First-principles data

Q: What does SevenNet-l3i5 (machine-learned potential) give for a sheet of Bi2S3?
A: The mean in-plane Young's modulus of the sheet is 50.47 N/m.

Q: What does GFN1-xTB (tight binding) give for an atomically thin sheet of MoWS4?
A: The mean in-plane Young's modulus of the sheet is 95.41 N/m.

Task: estimate the GGA-PBEsol result for an atomically thin sheet of MoSSe.
Answer: mean in-plane Young's modulus of the sheet 124.5 N/m

Q: What does GGA-PBE give for an atomically thin sheet of BP?
A: The mean in-plane Young's modulus of the sheet is 136.8 N/m.